Calculated properties

Within rev-vdW-DF2//r²SCAN+rVV10, the reaction CoCp(CO)2 → Co(CO)2* + C5H5* (CoCp(CO)2 = dicarbonyl(cyclopentadienyl)cobalt) on TiN (100), bare (1.16 nm² cell) (remark: r2SCAN+rVV10 missed its lab check on barriers; a higher saddle may lie on the way; a lower path may exist; the adsorbed molecule has a nearly broken bond; the saddle may be that of another motion) is found to have an activation barrier from the adsorbed state of 1.24 eV. The etch step (*Si)2(*SiH)Si(OH) + HF(g) → (*Si)2SiF(OH) + *SiH2 (HF breaking the Si-Si dimer bond) on Si(100)-(2×1) passivated with one H per dimer atom (two per dimer) (1.18 nm² cell) was studied in ωB97M-V//r²SCAN+rVV10 with a CCSD(T) cluster correction (remark: r2SCAN+rVV10 missed its lab check on barriers), where its activation energy from the adsorbed state equals 1.89 eV, its relative energy of the transition state, with the separated reactants as zero equals 1.40 eV and its transition-state energy relative to the final state, E_TS − E_FS equals 2.97 eV. The etch step (*Ge)2(*GeH)GeF + HCl(g) → (*Ge)(*GeH)GeClF + *GeH (HCl breaking the Ge-Ge back bond) on Ge(100)-(2×1), with one H on each dimer atom (1.28 nm² cell) was studied in rev-vdW-DF2//r²SCAN+rVV10 (remark: r2SCAN+rVV10 missed its lab check on barriers), where its activation energy from the adsorbed state equals 1.42 eV, its transition-state energy minus the sum of the isolated reactant energies equals 1.03 eV, its back-reaction barrier equals 1.13 eV and its overall reaction barrier, taken as the greatest climb from any state to one after it equals 1.42 eV. Within optB88-vdW//r²SCAN+rVV10, the reaction [CH3O3S]* + MoCl5 → Cl* + [CH3O3S]MoCl4* at a full inhibitor layer of methanesulfonic acid (bound by MeSO3H → CH3SO3* + ½ H2; 5.9 per nm²) on bare Mo(110) (1.54 nm² cell) (remark: not checked against measurements; from a constrained structure, not a true saddle; includes a rearrangement of the surface; the adsorbed precursor is ionized, so this holds only at about one per cell; the top may be a constrained point on the way into the layer) is found to have an activation barrier from the adsorbed state of 1.30 eV. The reaction Cl* + H* → HCl(g) (recombinative desorption) at neighbouring atoms of two dimers in one row (Si-Cl and Si-H) on H-covered silicon (001) surface with 2×1 periodicity, apart from the reaction site, containing one As atom in the nearest like top-layer site not bonded to the reaction site (no H on As, 2.36 nm² cell) was studied in RPBE//r²SCAN+rVV10 (remark: r2SCAN+rVV10 missed its lab check on barriers), where its forward reaction barrier, E_a,fwd equals 2.70 eV, its reverse barrier from the adsorbed products equals -0.01 eV and its overall reaction barrier, maximum energy rise from any state to a subsequent state, including product desorption equals 2.74 eV. Within HSE06-D3(BJ)//r²SCAN+rVV10, the etch step (*O)2Si(CH3)2 + HCl(g) → (*O)SiCl(CH3)2 + *OH (HCl breaking the Si-O back bond) on a-SiO2 with 4.1 Si-CH3 groups/nm² (at the Si that starts bonded to O at 1.64, O at 1.65, C at 1.84 and C at 1.85 Å, whose 1.65 Å bond breaks, 1.45 nm² cell) (remark: r2SCAN+rVV10 missed its lab check on barriers; may include the release of crowding strain; one patch of a glass that a learned potential made; one site of one small amorphous model) is found to have an activation energy from the adsorbed state of 1.41 eV, a transition-state energy minus the sum of the isolated reactant energies of 1.08 eV and a back-reaction barrier of 0.75 eV. Within r²SCAN+rVV10, the reaction Ta(NMe2)5 → Ta(NMe2)4* + NMe2* (Ta(NMe2)5 = pentakis(dimethylamido)tantalum) on bare cobalt(0001) (0.84 nm² cell) (remark: this method missed its lab check on barriers; crowded by its periodic images) is found to have an activation barrier from the adsorbed state of 0.55 eV and a transition-state level, with the zero of energy at the separated reactants of -0.86 eV. Within RPBE//r²SCAN+rVV10, the reaction Ru(chd)(CO)3 → C9H7O3Ru* + H* (by C-H scission; Ru(chd)(CO)3 = tricarbonyl(1,3-cyclohexadiene)ruthenium) on bare W(110) (1.13 nm² cell) (remark: r2SCAN+rVV10 missed its lab check on barriers) is found to have an activation barrier from the adsorbed state of 1.95 eV and a transition-state level, with the zero of energy at the separated reactants of -0.44 eV.